Simulation summary

| crystal | symmetry | system | theory | remark | result |
|---|---|---|---|---|---|
| orthorhombic K8NaLi3As4 | Imm2 | lattice parameters set to K8NaLi3P4 values | evGW0@PBEsol | - | calculated band gap 1.09 eV |
| orthorhombic Sn8Se5STe2 | F222 | - | PET-MAD-S 1.6 (machine-learned potential) | without LO-TO splitting | highest phonon wavenumber at q = 0 (without LO–TO splitting) 141 cm⁻¹ |
| cubic Be3PbS4 | P-43m | - | PET-OMat-S (machine-learned potential) | doubtful: the cell is unstable against strain in DFT | elastic stiffness c11 91.78 GPa; elastic stiffness c12 52.58 GPa; elastic stiffness c44 -12.73 GPa |
| tetragonal FeRuAu2O8 | I-4 | - | DFT (r2SCAN) | - | density of states within about 0.4 eV of the Fermi energy 0.319 states/eV per atom; DOS spin polarization near E_F 18.42 %; largest on-site spin moment 1.302 μ_B |